{"compound": "hexagonal ordered AlSe0.5S0.5", "space_group": "P-6m2, no. 187", "system": "neutral Se on the S site, 32-atom supercell", "method": "DFT-HSE06", "theoretical largest gap near EF [eV]": 1.845, "theoretical electronic gap between occupied and empty levels [eV]": 1.845}
{"compound": "monoclinic ordered Si0.5Ge0.5", "space_group": "Cm, no. 8", "system": "Al incorporated on the Si sublattice (site 2 of 4), 1 out of 16", "method": "DFT-PBEsol", "substitution energy [eV]": 0.6}
{"compound": "cubic ordered SrTe0.25S0.75", "space_group": "Pm-3m, no. 221", "method": "DFT-PBEsol", "density [g cm⁻³]": 4.082, "mean NN distance [Å]": 3.079, "cell length a [Å]": 6.159, "average bond length from Te to its 6 closest atoms [Å]": 3.079, "average bond length from S to its 6 closest atoms [Å]": 3.079}
{"compound": "cubic ordered AlSb0.25As0.75", "space_group": "P-43m, no. 215", "method": "optB86b-vdW", "theoretical largest gap near EF [eV]": 0.726, "theoretical electronic gap between occupied and empty levels [eV]": 0.726}
{"compound": "(110)-oriented tetragonal ordered Sc0.5In0.5N surface", "space_group": "P4/mmm, no. 123", "system": "9.0 Å thick film", "method": "DFT (LDA)", "mean NN distance [Å]": 2.197, "slab thickness between the outermost nuclei [Å]": 6.880, "minimum interatomic distance [Å]": 2.129}
{"compound": "(111)-oriented L12 Pt3Zn surface", "system": "8.9 Å thick film", "method": "DFT-PBEsol", "near-Fermi-level density of states (DOS, window half-width ≈ 0.2 eV) [states/eV per atom]": 0.957}
{"compound": "monoclinic TaSnS2Se2", "space_group": "P2/m, no. 10", "system": "sheet, 1-layer", "method": "PBE+D3(BJ)", "near-Fermi-level density of states (DOS, window half-width ≈ 0.2 eV) [states/eV per atom]": 0.384}
{"compound": "(001)-oriented orthorhombic SnC surface", "space_group": "Pnnm, no. 58", "system": "3.5 Å thick film", "method": "DFT-PBEsol", "surface energy [J/m2]": 0.7}